- Co3Ni4ZnGa4 (P4/mmm): r2SCAN shear modulus of elasticity 58 GPa, Young's modulus of elasticity 157 GPa